wurtzite ZnO (space group P6₃mc), (0001)-plane biaxial strain: +0.75% | GGA-PBEsol | strain normal to the (0001) plane -0.782 %
hexagonal Y₃TiO₆ (space group P-62m), (0001)-plane biaxial strain: +1% | r²SCAN | strain normal to the (0001) plane -0.737 %
trigonal Li₂MnF₆ (space group P-3m1), (0001)-plane biaxial strain: -2% | GGA-PBEsol | strain normal to the (0001) plane 1.313 %
CdZnSSe (space group R3m), +1% biaxial strain in the (0001) plane | GGA-PBEsol | strain normal to the (0001) plane -0.728 %